{"compound": "Mg2Cd3ZnSe6", "space_group": "Cm, no. 8", "system": "V_Mg× (site 2 of 2), 36-atom supercell, referenced to the pure elements", "method": "SCAN+rVV10", "remark": "doubtful: it includes the strain energy of another functional's geometry", "formation enthalpy [eV]": 5.34}